When rhombohedral Cu2NiSr in R3m is calculated with DFT (PBEsol), the elastic constant C13 is 20.54 GPa, the elastic constant C33 is 107.0 GPa, the elastic constant C44 is 13.02 GPa, the Poisson's ratio (Hill average) is 0.304, the longitudinal speed of sound in a polycrystal is 4.252 km/s and the transverse speed of sound in a polycrystal is 2.255 km/s.

We ran DFT (PBEsol) on V2MoZn in P4/nmm and found that its elastic constant C13 is 123.1 GPa, its elastic constant C33 is 222.9 GPa, its elastic constant C44 is 41.56 GPa, its largest spin moment on one atom is 0.736 μB, its Poisson's ratio (Hill average) is 0.356 and its longitudinal speed of sound in a polycrystal is 5.593 km/s.